Calculated properties

| crystal | symmetry | case | method | remark | result | lab value |
|---|---|---|---|---|---|---|
| N substituting for O near the a-SiO2/a-InGaZnO4 interface | - | 5.5 Å into the amorphous SiO2 from interface 1, at a site bonded to 2 Si | hybrid DFT (HSE06) | one site in one model | net spin moment (charge state +5) 0.00 μB; length of the N atom's shortest bond, to O (charge state +5) 1.063 Å; intrinsic atomic orbital (IAO) charge of the N atom (charge state +5) 0.56 e | - |
| (2×1)-reconstructed Si0.5Ge0.5(100) surface with one H bonded to each dimer atom and 2.4 HCl per nm² added afterward | - | recoil ejection of GeH2 from the surface, kick along the outward normal to the group GeH2 as a whole, which has 2 Ge-Si bonds to the surface and whose Ge lies 3.18 Å below the highest atom, 1.22 nm² cell at 0 K, one trajectory after a recoil of 6.415 eV | r2SCAN molecular dynamics | - | magnetic moment within the GeH2's atomic spheres (at 13.99 fs) 0.00 μB; magnetic moment within the GeH2's atomic spheres (at 27.19 fs) 0.00 μB; magnetic moment within the GeH2's atomic spheres (at 44.79 fs) 0.00 μB; magnetic moment within the GeH2's atomic spheres (at 71.19 fs) 0.00 μB; magnetic moment within the GeH2's atomic spheres (at 118.8 fs) 0.00 μB; magnetic moment within the GeH2's atomic spheres (at 176.91 fs) 0.00 μB | - |
| the gas-phase ligand exchange TaBr5 + SiH2I2 → TaBr4I + SiH2BrI | - | - | transition-state theory with Eckart tunneling on ωB97M-V//ωB97X-D3(BJ) | not checked against measurements | log10 of the reaction probability per collision (100 °C, high-pressure limit) -15.4; log10 of the reaction probability per collision (200 °C, high-pressure limit) -13.5; log10 of the reaction probability per collision (300 °C, high-pressure limit) -12.3; log10 of the reaction probability per collision (400 °C, high-pressure limit) -11.4 | - |
| GaAs (gallium arsenide) | - | F at the As position (FAs), net spin 0 μB at charge +2 and 1 μB at charge +1 | HISS | one charge is never the lowest (negative U); other motions may carry the capture; such barriers missed their lab check, and real ones can be far lower | Marcus capture barrier (electron capture at charge +2) 0.03 eV | - |
| amorphous Ga-Zn oxide (Ga:Zn = 1:5) | - | metal with a share of the trapped electrons at an O vacancy holding one H (charge -1; with two electrons trapped on metals) | HSE06 ΔSCF on r2SCAN geometries | not checked against measurements; a learned potential made the glass; some sites may ionize in a larger cell; some sites aren't minima in HSE06; most sites are probably less stable than at charge +1 | scatter (1σ) of the core-level Zn 2p binding-energy shift (over 31 sites where that is Zn) 0.35 eV | - |
| perovskite (BaTiO3)_8 containing 4 Ba-site Ca and 4 Ti-site Zr | - | one quasi-random cell, stress-free, space group P1 | r2SCAN+rVV10 | not checked against measurements | share of O in the valence band edge 0.97; share of Ti in the conduction band edge 0.82; share of Zr in the conduction band edge 0.09; share of O in the conduction band edge 0.07 | - |
| polar Pca2₁ HfO2 with cation-site fractions of 6.25% Sc and 6.25% V | - | stress-free, one quasi-random Hf28Sc2V2O64 cell, single domain, axis 1 the long one and 3 along the polarization as counted from fluorite | DFT (PBEsol) | not checked against measurements | piezoelectric constant e33 -1.65 C/m²; piezoelectric constant e31 -2.60 C/m²; piezoelectric constant e32 -1.94 C/m²; piezoelectric constant e15 0.26 C/m²; piezoelectric constant e24 0.56 C/m² | - |
| Mo((CH3)3CN)2(NH2)* → Mo((CH3)3CN)2* + NH2* on Mo/N-terminated β-Mo2N(001) | - | - | harmonic transition-state theory on rev-vdW-DF2 | this method missed its lab check on barriers; the program warned about an electronic state | log10 of the forward rate constant in s⁻¹ (200 °C) 8.1; log10 of the forward rate constant in s⁻¹ (300 °C) 9.2; log10 of the forward rate constant in s⁻¹ (400 °C) 9.9; log10 of the backward rate constant in s⁻¹ (300 °C, per site at unit coverages) 6.9 | - |
| clean (0001) surface of ruthenium | - | band of the Ru-Ti stretch of Ti bonded to three Cl and Ru (mixed with the Ti-Cl stretch of Cl bonded to two Ru and Ti; one mode per cell) at the reacting site after the step TiCl4 → TiCl3* + Cl*, 1.0 nm² cell | rev-vdW-DF2 | the product may have lower forms | mean length of the stretching bonds 2.203 Å | - |
| Co | P63/mmc | (2-1-10) surface, unreconstructed, terrace ending in a close pair of planes, vicinal to (10-10), second lowest-energy edge termination in PBEsol, whose least coordinated atom is Co with 5 neighbours | LDA on rescaled PBEsol geometries | not checked against measurements | surface energy 3.69 J/m2 | Co (phase not stated): mean surface energy = 2.282 J/m² (high temperature, printed temperature unit doubtful) |
| the reactant complex of the gas-phase ligand exchange In(CH3)3 + SiCl(CH3)3 → In(CH3)2Cl + Si(CH3)4 | - | singlet | r2SCAN-D4//ωB97X-D3(BJ) | not checked against measurements | enthalpy at 298 K relative to the separated reactants -28.5 kJ/mol | - |
| capacitor at V = 0 (film: wurtzite Al0.67Sc0.33N (0001), both electrodes: TiN (111) with Ti termination) | - | 8 cation planes thick, ordered alloy with zigzag chains of the rarer cation, rock-salt TiN strained to fit the film, abrupt single-domain model, with 1/3 N removed and 1/3 O added for each outermost cation at its top interface, polarized away from the top interface | LDA on r2SCAN+rVV10 geometries | not checked against measurements; the electrode is strained by up to 5.6%; includes any change in the interface's reconstruction | energy change from the stoichiometric interface (relative to N2 and O2 at 0 K, uncorrected) -2.00 eV per N replaced | - |
| polar Pca2₁ Hf0.5Zr0.5O2 with cation-site fractions of 3.12% Si and 3.12% Ce | - | stress-free, one quasi-random Hf15Zr15SiCeO64 cell | r2SCAN+rVV10 | - | effective coordination number of Ce 6.7; mean bond length of Ce 2.263 Å; effective coordination number of O 3.3; mean bond length of O 2.115 Å | - |
| amorphous InGaZnO4 with 6.9 OH per nm² | - | band of the bend of OH bonded to Ga and Hf (the lower in wavenumber of 2 such; one mode per cell) at the reacting site after the step O-HfCl3* + H2O → O-HfCl2(OH)* + HCl (earlier: HfCl4 binds at O-H and loses Cl as HCl), 1.2 nm² cell | DFT (PBEsol) | not checked against measurements; one small patch, and a learned potential made the glass; other bonds also changed, which the equation doesn't show; the product may have lower forms; rough, from few k-points | infrared intensity (per cell, summed over both in-plane directions) 620 km/mol | - |
| amorphous indium zinc oxide with an atomic In:Zn ratio of 1:3 | - | O atom (bonded to 1 In and 3 Zn; to 2 In and 2 Zn without the defect; 3.20 Å from the defect) at an O vacancy holding one H (charge +1; as H on metal; the missing O was bonded to 1 In and 3 Zn; nearest metals Zn at 2.0 Å, Zn at 2.1 Å, In at 2.4 Å, Zn at 2.8 Å and Zn at 3.4 Å) | DFT (r2SCAN) | not checked against measurements; a learned potential made the glass; without the cell's charged background, about 0.2 eV higher per unit of positive charge; with the core hole its sign may differ | initial-state O 1s binding-energy shift (relative to its element's mean in the defect-free film) 0.07 eV; initial-state O 1s binding-energy shift (relative to the same atom without the defect) 0.20 eV | - |
| 4H-SiC | P63mc | B on C's site next to interstitial F, 4H polytype, charge +2, on the C site with 4 Si at 1.89 Å, atom: Si with 3 C at 1.82 to 1.83 Å and 1 F at 1.85 Å, 1.9 Å from the defect | r2SCAN ΔSCF | such values missed their lab check; the frozen core may make Si's shifts 10 to 20% too large | core-level Si 2p binding-energy shift (relative to the same site in the perfect crystal) 1.91 eV; core-level Si 2p binding-energy shift (relative to the mean over Si's sites in the perfect crystal) 1.93 eV; initial-state part of the Si 2p shift (relative to the same site in the perfect crystal) 1.86 eV; final-state (screening) part of the Si 2p shift (relative to the same site in the perfect crystal) 0.05 eV | - |
| amorphous indium zinc oxide with an atomic In:Zn ratio of 5:1 | - | O atom (bonded to 4 In at 2.09 to 2.28 Å) (the lower in coupling of 2 such), defect-free, quenched sample 5 | LAK on r2SCAN geometries | such values missed their lab check; a learned potential made the glass | quadrupole coupling C_Q of ¹⁷O 1.35 MHz | - |
| splitting of the germanium model compound Ge(GeH3)(OH)2-GeH3 at the Ge-Ge bond by the HF2⁻ anion in water | - | no further explicit waters, etchant at 1 mol/L, associative path | PBE0-D3(BJ)/SMD//B3LYP-D4 | this method missed its lab check; with so few waters the separated reactants lie too high, so the etchant seems too reactive | Gibbs energy of the reactant complex relative to the separated reactants (25 °C) 4.2 kJ/mol; Gibbs energy of the first transition state relative to the separated reactants (Ge-F forms, 25 °C) 59.1 kJ/mol; Gibbs energy of the first intermediate relative to the separated reactants (adduct, 25 °C) 30.7 kJ/mol; Gibbs energy of the second intermediate relative to the separated reactants (with the bond broken and a new group on the center, 25 °C) 96.0 kJ/mol; Gibbs energy of the third transition state relative to the separated reactants (2 H transfers, 25 °C) 100.9 kJ/mol; Gibbs energy of the product complex relative to the separated reactants (25 °C) 0.5 kJ/mol | - |
| gaseous SeHI | - | name: hydridoiodoselenium | binary-encounter-Bethe (BEB) theory on Hartree-Fock orbitals with an ωB97M-V threshold | this method missed its lab check | peak total electron-impact ionization cross section 9.93 Å² | - |
| bixbyite indium(III) oxide | - | In vacancy defect paired with Zr at the In position (VIn–ZrIn), charge -1, spin 1/2, on the In site with 6 O at a mean 2.18 Å and the In site with 6 O at a mean 2.19 Å, about C1 symmetry, nucleus: O with 4 In at 2.14 to 2.27 Å, 2.67 Å from the atom with the most spin | DD-PBE0 on HSE06 geometries | this charge is never the stable one | isotropic ¹⁷O hyperfine coupling a -3.56 MHz; axial ¹⁷O hyperfine coupling b (A∥ = a + 2b) -7.61 MHz; quadrupole coupling eQVzz/h of ¹⁷O 1.66 MHz; net spin on the atom (in its Voronoi cell) 0.039 electrons | - |
| wurtzite AlN | P63mc | Ni on Al's site, charge -1, spin 1, about Cs symmetry, nucleus: Al with 4 N at 1.83 to 1.91 Å, 3.13 Å from the atom with the most spin, mean of 2 alike | PBEsol on HSE06 geometries | - | quadrupole coupling eQVzz/h of ²⁷Al -4.82 MHz; net spin on the atom (in its Voronoi cell) 0.000 electrons | - |
| θ-aluminum oxide | C2/m | H interstitial defect paired with N at the O position (H_i–N_O), charge +1, spin 1/2, on the O site with 3 Al at a mean 1.79 Å, about C1 symmetry, nucleus: Al with 5 O at 1.87 to 2.03 Å and 1 N at 1.91 Å, 1.91 Å from the atom with the most spin | hybrid DFT (HSE06) | this charge is never the stable one; the isotropic part lacks core polarization | isotropic ²⁷Al hyperfine coupling a -28.4 MHz; axial ²⁷Al hyperfine coupling b (A∥ = a + 2b) 0.80 MHz | - |
| diamond(100)-(2×1), with one H on each dimer atom, after replacing 1.0 H per nm² by F | - | reaction H(surface) + 1/2 F2(g) → F(surface) + 1/2 H2(g), 1.01 nm² cell | rev-vdW-DF2//r2SCAN+rVV10 | r2SCAN+rVV10 missed its lab check on metals | mean reaction energy (from zero up to this coverage) -2.08 eV | - |
| an N vacancy with added H near the interface of h-BN on monolayer MoS2 | - | 1.8 Å into the h-BN from interface 1 | HSE06+D3(BJ) | one site in one model; includes a wider rearrangement of the stack; not checked against measurements | binding energy (positive if bound) relative to interstitial H 3.6 Å into the h-BN (Fermi level at the VBM of monolayer MoS2) 0.00 eV | - |
| short-circuited W(110)/Hf0.5Zr0.5O2(001)/W(110) capacitor with a polar Pca2_1 film | - | 8 cation planes thick, ordered alloy, bcc W strained to fit the film, abrupt single-domain model, polarization counted from cubic fluorite, with Nb in place of all the outermost cations and 1/2 O added for each outermost cation at its top interface | LDA on r2SCAN+rVV10 geometries | not checked against measurements; such voltages were far off in lab checks, mostly with the wrong sign | built-in voltage (top electron barrier minus bottom, at zero displacement field) -0.05 V | - |
| individual manganese atom adsorbed on the (111) surface of nickel under an equibiaxial compressive strain of 1.5% | - | - | transition-state theory on r2SCAN+rVV10 with RPBE's prefactor | not checked against measurements; only a scale, as the barrier is under 3 kT | rate per path of hopping in the easiest direction (25 °C) 1.3e+11 s⁻¹; rate per path of hopping in the easiest direction (100 °C) 2.1e+11 s⁻¹; rate per path of hopping in the easiest direction (250 °C) 3.9e+11 s⁻¹; rate per path of hopping in the easiest direction (400 °C) 5.4e+11 s⁻¹ | - |
| aqueous conversion of [Mg(C2H3O2)(OH)(H2O)4] (octahedral, singlet, ligand bound by 1 carboxyl O) to [Mg(C2H3O2)(OH)(H2O)2] (trigonal bipyramidal, singlet, ligand bound by 2 carboxyl O) | - | balanced by liquid water; ligand, in any protonation state: acetate | r2SCAN-D4/SMD//B3LYP-D4 with no outer waters | not checked against measurements | standard Gibbs energy change at 25 °C 9.7 kJ/mol | - |
| hydroxylated monoclinic ZrO2(-111), with 4.5 bridging OH per nm² | - | surface Zr atom (bonded to 6 O, and to O of the adsorbate; 1.5 Å below the adsorbate-free surface's top heavy atom; one of 2 alike) beside intact adsorbed Hf(OMe)4, coverage 0.75 per nm² | HSE06 ΔSCF on r2SCAN+rVV10 geometries | its lab check passed, but had no case like this; a bond of the surface opens; less sure for a transition metal in a compound | core-level Zr 3d5/2 binding-energy shift (relative to the substrate's own line) 0.01 eV | - |
| W(110)-(2×1)-O surface (0.5 ML, threefold hollow sites) | - | reaction WF6 → WF5* + F* (dissociative adsorption), 1.13 nm² cell | r2SCAN+rVV10 | a structure isn't fully relaxed; the saddle covers only part of the step; the saddle may be that of another motion | W-F distance at the transition state (a bond that the reaction breaks) 2.97 Å; lower bound on the transition state's imaginary frequency 50 cm-1 | - |
| gas-phase reaction LaCp2(SiMe3) → LaCp2 + SiMe3 | - | - | ωB97M-V//PBE0-D3(BJ) | not checked against measurements | Gibbs energy of reaction at 700 K and 1 bar 100 kJ/mol | - |
| MoSi2 (molybdenum disilicide) | I4/mmm | interstitial F diffusion, at the highest saddle for diffusion within the (001) plane, F next to 2 Si and 1 Mo | DFT (r2SCAN) | - | vibrational energy ħω of F in the fixed host (lower of two modes across the path) 45 meV; vibrational energy ħω of F in the fixed host (higher of two modes across the path) 62 meV | - |
| clean monoclinic HfO2(-111) slab | - | surface Hf atom (bonded to 6 O, and to Cl of the adsorbate; 0.8 Å below the adsorbate-free surface's top heavy atom; one of 4 alike) beside reacted NbCl5 (split into Cl4Nb (on Hf and O) and Cl (on Hf)), coverage 0.76 per nm² | HSE06 ΔSCF on r2SCAN+rVV10 geometries | its lab check passed, but had no case like this; its calibration, in a metal, may not carry over; other products may be lower; less sure for a transition metal in a compound | core-level Hf 4f7/2 binding energy (from the vacuum level of the adsorbate-free surface, calibrated to one measured line) 21.60 eV | - |